First-principles data

| crystal | space group | case | theory | remark | result |
|---|---|---|---|---|---|
| Ca2TiZrO6 (calcium titanium zirconium oxide) | P4/mmm | - | SevenNet-l3i5 (machine-learned potential) | - | Hill-averaged shear modulus GH 86.85 GPa; Young's modulus (Voigt–Reuss–Hill average) 222.0 GPa; elastic tensor component C11 278.3 GPa; elastic tensor component C12 138.2 GPa; elastic tensor component C13 85.25 GPa; elastic tensor component C33 326.1 GPa |
| body-centered cubic Ir | - | - | LDA | - | electronic density of states near the Fermi level (within about 0.2 eV) 2.506 states/eV per atom; Fermi velocity averaged over the Fermi surface 2.881 10⁵ m/s; largest single-site spin moment (m_max) 0.002 μB |
| Ag2Mg2CO | R3m | under biaxial strain of +1.6% in the (0001) plane | PBEsol | - | a-axis lattice constant 3.263 angstrom; c-axis lattice parameter 29.51 angstrom; density 5.352 g cm⁻³; mean nearest-neighbour (NN) spacing 2.223 angstrom; shortest Mg–neighbor distance in the first coordination shell 1.920 angstrom; longest Mg bond length in the first coordination shell 2.261 angstrom |
| intermetallic Sc2Zr2Al3 | P6/mmm | - | PBE | doubtful: it includes the strain energy of another functional's geometry | enthalpy of formation -0.4 eV/atom |
| InAlPBi | R3m | under biaxial strain of -3% in the (0001) plane | LDA | - | strain energy 20.29 meV per atom; average in-plane stress (tensile positive) -4.089 GPa |
| D023 HfAl3 | - | under biaxial strain of +3% in the (110) plane | r2SCAN | - | electronic density of states near the Fermi level (within about 0.2 eV) 0.261 states/eV per atom; strain energy 24.88 meV per atom; average in-plane stress (tensile positive) 7.427 GPa |
| delta-TaN | - | - | PBE | - | electronic density of states near the Fermi level (within about 0.2 eV) 0.379 states/eV per atom; Fermi velocity averaged over the Fermi surface 9.889 10⁵ m/s |
| KAg2PS4 | I-42m | under biaxial strain of +1% in the (100) plane | PBE | - | electron effective mass m* 0.24 m_0 |